Crystal; Space group; System; Functional; Minimum optical phonon frequency ω_min at the Γ point (imaginary modes negative) [cm⁻¹]; Mean electronic dielectric constant ε_∞; Isotropically averaged refractive index n(λ → ∞)
GaAlS3; Cc; +1.5% uniaxial strain along [001], other dimensions held; r²SCAN; 83.34; 4.913; 2.217